crystal & space group & system & theory & ground-state partial charge on germanium from Bader analysis [e] & Ge Bader charge variation ΔQ with respect to the perfect lattice [e] \\
\hline
diamond-cubic Ge & Fd-3m & S on Ge's site next to a vacancy of Ge, at the measured lattice, charge -2, atom: Ge with 4 Ge at 2.50 to 3.11 Å, 2.0 Å from the defect & r2SCAN & 0.08 & 0.08 \\